niobium-doped tetragonal Hf0.5Zr0.5O2 (P42/nmc), 12.5% of cation sites occupied by Nb, with compensating vacancies on 3.12% of cation sites, 0 GPa, Zr14Hf13Nb4O64 quasirandom supercell, single configuration / r2SCAN (remark: not checked against measurements; the tetragonal cell is distorted, and is tetragonal only on average) / minimum pseudocubic lattice parameter: 5.064 Å / intermediate pseudocubic lattice parameter: 5.080 Å / longest cell edge in the pseudocubic setting: 5.228 Å
HfO2:Si (Pca2₁, Si on 6.25% of cation sites), Hf30Si2O64 SQS supercell, one configuration, matched to the polar phase's (111) plane at +1% biaxial strain, own lowest-energy orientation / LDA (remark: not checked against measurements) / minimum pseudocubic lattice parameter: 4.956 Å / intermediate pseudocubic lattice parameter: 4.974 Å / longest cell edge in the pseudocubic setting: 5.239 Å
ZrO2:La,Ti (P21/c monoclinic), La on 12.5% and Ti on 6.25% of cation sites, compensating vacancies on 3.12% of O sites, 0 GPa, Zr26La4Ti2O62 quasirandom supercell, single configuration / HSE06 (remark: not checked against measurements) / minimum pseudocubic lattice parameter: 5.192 Å / intermediate pseudocubic lattice parameter: 5.218 Å / longest cell edge in the pseudocubic setting: 5.370 Å
antipolar orthorhombic (Pbca) HfO2, clamped to the polar phase's (101) plane at 0% biaxial strain, in its own lowest orientation / r2SCAN (remark: not checked against measurements) / minimum pseudocubic lattice parameter: 5.030 Å / intermediate pseudocubic lattice parameter: 5.060 Å / longest cell edge in the pseudocubic setting: 5.226 Å